r2SCAN+rVV10 run on Rh2Ge3Te3(1 0 1) slab [No. 1] (remark: may be polar) finished: γ_surf = 1.02 J/m²